Crystal; Symmetry; Theory; Formation energy [eV/atom]
BrCl2Cs; R-3m; SevenNet-l3i5 (machine-learned potential); -1.15